Calculated properties

Hg2MgSeTe2 in P3m1, #156 by PET-OMat-S (machine-learned potential) -> elastic constant C44 7.82 GPa, Poisson's ratio (Voigt–Reuss–Hill average) 0.367, longitudinal sound velocity vl (polycrystalline) 2.829 km s⁻¹, aggregate shear-wave velocity VS 1.295 km s⁻¹, Debye temperature derived from elastic moduli 134.1 K
NbTe2Br2 in P-1, #2 by SevenNet-l3i5+D3(BJ) (machine-learned potential) (remark: doubtful: it relaxed to a cell whose proportions differ from the given one's by over 8%) -> average volume per atom 27.8 Å³/atom
Sn3N4 in Pnma, on the lattice of Zr3N4 by PET-MAD-S 1.6+D3(BJ) (machine-learned potential) -> lowest optical phonon frequency at Γ (imaginary shown as negative) -74.79 cm-1
Ca2SbN3 in C2/c by PET-OMat-S+D3(BJ) (machine-learned potential) -> lowest optical phonon frequency at Γ (imaginary shown as negative) 126.3 cm-1
VInO4-V, +0.75% biaxial strain in the (100) plane by DFT (r2SCAN) -> strain energy 0.980 meV atom⁻¹, mean biaxial stress (tension positive) 1.900 GPa
InRu3Nb2 in P4/mmm, #123 by PET-MAD-S 1.6 (machine-learned potential) -> elastic constant C44 64.13 GPa, Poisson's ratio (Voigt–Reuss–Hill average) 0.323, longitudinal sound velocity vl (polycrystalline) 5.085 km s⁻¹, aggregate shear-wave velocity VS 2.602 km s⁻¹, Debye temperature derived from elastic moduli 342.2 K
GaHg3Sr in I4mm, #107 by DFT (r2SCAN) -> theoretical density 9.922 g cm⁻³, mean nearest-neighbour (NN) spacing 2.832 Å, unit-cell edge length a 4.719 Å, c-axis length 11.41 Å, average distance from the Hg site to its first coordination shell 2.849 Å
Zr2C in P-31m, #162 by rev-vdW-DF2 (remark: doubtful: it includes the strain energy of another functional's geometry) -> enthalpy of formation -0.59 eV/atom
PtMo2Ti in Ama2, #40 by EAM (force field) -> lowest optical phonon frequency at Γ (imaginary shown as negative) 83.18 cm-1
SnPd2Cu in Fm-3m, #225 by HISS+SOC -> average volume per atom 15.3 Å³/atom
Ru5TaSi4 in P4/mmm, #123 by DFT (r2SCAN) -> average volume per atom 13.0 Å³/atom
Ir2MoMg in P4/mmm, #123 by BLYP -> average volume per atom 15.8 Å³/atom
AlAuS2 in R-3m, #166 by PET-OMat-S+D3(BJ) (machine-learned potential) -> elastic constant C44 3.53 GPa, Poisson's ratio (Voigt–Reuss–Hill average) 0.391, longitudinal sound velocity vl (polycrystalline) 4.292 km s⁻¹, aggregate shear-wave velocity VS 1.817 km s⁻¹, Debye temperature derived from elastic moduli 229.1 K
BiGa3SeTe5 in Cm, #8, on the lattice of BiSb3SeTe5 by r²SCAN+rVV10 -> lowest optical phonon frequency at Γ (imaginary shown as negative) 28.53 cm-1
In2TiZr3C2 in P3m1, #156 by DFT (r2SCAN) -> electron-phonon resistivity at 300 K 15.2 μΩ cm
MgHg6Se5Te2 in R3m, -1.6% biaxial strain in the (0001) plane by PET-OMAD-S+D3(BJ) (machine-learned potential) (remark: without LO-TO splitting) -> highest phonon wavenumber at q = 0 (without LO–TO splitting) 319 cm-1